Simulation summary

compound; space group; method; result; lab value
Cs6BrCl5; C2/m; r2SCAN+rVV10 shifted to the HSE06 gap; "refractive index at long wavelengths 1.59; electronic permittivity 2.52; refractive index at 589 nm 1.61; birefringence at long wavelengths 0.000; birefringence at 589 nm 0.000; Abbe number 46"; -
CaPtH3; C2/c; r2SCAN shifted to the HSE06 gap; "refractive index at long wavelengths 2.87; electronic permittivity 8.22; refractive index at 589 nm 3.48; birefringence at long wavelengths 0.171; birefringence at 589 nm 0.610; onset of direct absorption at 1 per μm 2.20 eV"; -
LiCa2ReN4; P2_1/m; r2SCAN shifted to the HSE06 gap; "refractive index at long wavelengths 2.40; electronic permittivity 5.78; refractive index at 589 nm 2.53; birefringence at long wavelengths 0.090; birefringence at 589 nm 0.103; Abbe number 14"; -
K2NaCaCl5; Cmc2_1; r2SCAN+rVV10 shifted to the HSE06 gap; "refractive index at long wavelengths 1.60; electronic permittivity 2.56; refractive index at 589 nm 1.62; birefringence at long wavelengths 0.013; birefringence at 589 nm 0.014; Abbe number 48"; -
Cu2PtBr6; R-3; r2SCAN+rVV10 shifted to the HSE06 gap; "refractive index at long wavelengths 2.75; electronic permittivity 7.54; refractive index at 589 nm 3.83; birefringence at long wavelengths 0.425; birefringence at 589 nm 0.715; onset of direct absorption at 1 per μm 1.88 eV"; -
Ba4As2S; Fd-3m; r2SCAN+rVV10 shifted to the HSE06 gap; "refractive index at long wavelengths 2.36; electronic permittivity 5.58; refractive index at 589 nm 2.78; onset of direct absorption at 1 per μm 2.12 eV; calculated onset above band gap 0.62 eV; onset of direct absorption at 10 per μm 2.51 eV"; -
Cm6WO12; R-3; r2SCAN shifted to the HSE06 gap; "refractive index at long wavelengths 2.17; electronic permittivity 4.72; refractive index at 589 nm 2.24; birefringence at long wavelengths 0.033; birefringence at 589 nm 0.032; Abbe number 23"; -
Zn2GeSe4; I-42m; r2SCAN shifted to the HSE06 gap; "refractive index at long wavelengths 2.57; electronic permittivity 6.61; refractive index at 589 nm 2.80; birefringence at long wavelengths 0.014; birefringence at 589 nm 0.001; onset of direct absorption at 1 per μm 2.59 eV"; -
Cd2B2O5; P-1; r2SCAN shifted to the HSE06 gap; "refractive index at long wavelengths 1.75; electronic permittivity 3.07; refractive index at 589 nm 1.77; birefringence at long wavelengths 0.080; birefringence at 589 nm 0.085; Abbe number 51"; -
AlOCl; Pmmn; r2SCAN+rVV10 shifted to the HSE06 gap; "refractive index at long wavelengths 1.74; electronic permittivity 3.03; refractive index at 589 nm 1.76; birefringence at long wavelengths 0.112; birefringence at 589 nm 0.118; Abbe number 63"; -
K5HBr4; I4/mmm; r2SCAN+rVV10 shifted to the HSE06 gap; "refractive index at long wavelengths 1.61; electronic permittivity 2.58; refractive index at 589 nm 1.63; birefringence at long wavelengths 0.005; birefringence at 589 nm 0.007; Abbe number 30"; -
VF3; C2/c; r2SCAN+U shifted to the HSE06 gap; "refractive index at long wavelengths 1.63; electronic permittivity 2.66; refractive index at 589 nm 1.69; birefringence at long wavelengths 0.038; birefringence at 589 nm 0.052; Abbe number 10"; VF3 (R-3c): refractive index = 1.544 (at 589 nm, along c)
BaCaPBr; R3m; r2SCAN+rVV10 shifted to the HSE06 gap; "refractive index at long wavelengths 2.32; electronic permittivity 5.37; refractive index at 589 nm 2.64; birefringence at long wavelengths 0.029; birefringence at 589 nm 0.122; onset of direct absorption at 1 per μm 2.23 eV"; -
CsK2CeF6; R3; r2SCAN+U shifted to the HSE06 gap; "refractive index at long wavelengths 1.42; electronic permittivity 2.01; refractive index at 589 nm 1.43; birefringence at long wavelengths 0.002; birefringence at 589 nm 0.002; Abbe number 80"; -
BaSeO3; Pnma; r2SCAN shifted to the HSE06 gap; "refractive index at long wavelengths 1.82; electronic permittivity 3.31; refractive index at 589 nm 1.85; birefringence at long wavelengths 0.065; birefringence at 589 nm 0.070; Abbe number 41"; -
BiXeF9; P-1; r2SCAN+rVV10 shifted to the HSE06 gap; "refractive index at long wavelengths 1.70; electronic permittivity 2.90; refractive index at 589 nm 1.74; birefringence at long wavelengths 0.223; birefringence at 589 nm 0.240; Abbe number 25"; -
RbHI; C2/m; r2SCAN+rVV10 shifted to the HSE06 gap; "refractive index at long wavelengths 1.63; electronic permittivity 2.65; refractive index at 589 nm 1.66; birefringence at long wavelengths 0.032; birefringence at 589 nm 0.034; Abbe number 28"; -
Na3Y2ScS6; C2/m; r2SCAN shifted to the HSE06 gap; "refractive index at long wavelengths 2.24; electronic permittivity 5.00; refractive index at 589 nm 2.35; birefringence at long wavelengths 0.120; birefringence at 589 nm 0.152; Abbe number 14"; -
C10H9NO2Se; P-1; r2SCAN+rVV10 shifted to the HSE06 gap; "refractive index at long wavelengths 1.88; electronic permittivity 3.52; refractive index at 589 nm 1.95; birefringence at long wavelengths 0.484; birefringence at 589 nm 0.566; Abbe number 15"; -
langasite-type La3Ga5ZrO14; -; r2SCAN shifted to the HSE06 gap; "refractive index at long wavelengths 1.90; electronic permittivity 3.62; refractive index at 589 nm 1.93; birefringence at long wavelengths 0.026; birefringence at 589 nm 0.027; Abbe number 44"; -
BaCaCoF6; P-31c; r2SCAN+U shifted to the HSE06 gap; "refractive index at long wavelengths 1.45; electronic permittivity 2.11; refractive index at 589 nm 1.46; birefringence at long wavelengths 0.010; birefringence at 589 nm 0.010; Abbe number 84"; -
Ac4O2S3F2; P-3m1; r2SCAN shifted to the HSE06 gap; "refractive index at long wavelengths 2.12; electronic permittivity 4.49; refractive index at 589 nm 2.18; birefringence at long wavelengths 0.028; birefringence at 589 nm 0.031; Abbe number 26"; -
AgZrO(PO4); C2/c; r2SCAN shifted to the HSE06 gap; "refractive index at long wavelengths 1.85; electronic permittivity 3.41; refractive index at 589 nm 1.88; birefringence at long wavelengths 0.128; birefringence at 589 nm 0.141; Abbe number 40"; -
NaAgSn2Cl6; R3; r2SCAN+rVV10 shifted to the HSE06 gap; "refractive index at long wavelengths 1.96; electronic permittivity 3.84; refractive index at 589 nm 2.03; birefringence at long wavelengths 0.038; birefringence at 589 nm 0.048; Abbe number 19"; -
Rb2RuBr4Cl2; C2/m; r2SCAN+rVV10 shifted to the HSE06 gap; "refractive index at long wavelengths 2.07; electronic permittivity 4.28; refractive index at 589 nm 2.26; birefringence at long wavelengths 0.048; birefringence at 589 nm 0.214; onset of direct absorption at 1 per μm 2.28 eV"; -
KCrSeS; R3m; r2SCAN shifted to the HSE06 gap; "refractive index at long wavelengths 2.55; electronic permittivity 6.51; refractive index at 589 nm 2.88; birefringence at long wavelengths 0.274; birefringence at 589 nm 0.437; onset of direct absorption at 1 per μm 2.50 eV"; -
Mn(OH)F; R3m; r2SCAN+U+rVV10 shifted to the HSE06 gap; "refractive index at long wavelengths 1.57; electronic permittivity 2.46; refractive index at 589 nm 1.58; birefringence at long wavelengths 0.024; birefringence at 589 nm 0.029; Abbe number 51"; -
C30H15IN9; P1; r2SCAN+rVV10 shifted to the HSE06 gap; "refractive index at long wavelengths 2.53; electronic permittivity 6.42; birefringence at long wavelengths 1.043; birefringence at 589 nm 1.539; onset of direct absorption at 1 per μm 0.46 eV; calculated onset above band gap 0.02 eV"; -
Na3Sr2WO6; C2/m; r2SCAN+U shifted to the HSE06 gap; "refractive index at long wavelengths 1.92; electronic permittivity 3.70; refractive index at 589 nm 1.94; birefringence at long wavelengths 0.068; birefringence at 589 nm 0.031; onset of direct absorption at 1 per μm 2.04 eV"; -
FeGe(BO3)2; P-1; r2SCAN+U shifted to the HSE06 gap; "refractive index at long wavelengths 1.83; electronic permittivity 3.36; refractive index at 589 nm 1.85; birefringence at long wavelengths 0.087; birefringence at 589 nm 0.091; Abbe number 52"; -
C5H5BBrF4N; C2/c; r2SCAN+rVV10 shifted to the HSE06 gap; "refractive index at long wavelengths 1.63; electronic permittivity 2.66; refractive index at 589 nm 1.67; birefringence at long wavelengths 0.346; birefringence at 589 nm 0.387; Abbe number 26"; -
AgGaO2; R3m; r2SCAN shifted to the HSE06 gap; "refractive index at long wavelengths 2.23; electronic permittivity 4.99; refractive index at 589 nm 2.35; birefringence at long wavelengths 0.048; birefringence at 589 nm 0.057; onset of direct absorption at 1 per μm 2.62 eV"; -